Simulation summary

compound & space group & method & remark & result \\
\hline
As2 Cd2 K1 Na1 & #99 & r2SCAN meta-GGA & - & mean electron mass 0.07 electron masses \\
Ag1 Cu3 Y2 & #99 & DFT-LDA & doubtful: it includes the strain energy of another functional's geometry & energy of formation -0.17 eV per atom \\
ordered Hg$_{0.5}$Zn$_{0.5}$Se & #33 & DFT (PBEsol) & - & highest zone-centre vibration of the computed cell 216.3 cm⁻¹ \\
SnTiS2Se2 & P3m1 & HSE06 hybrid DFT & - & computed band gap 0.72 eV \\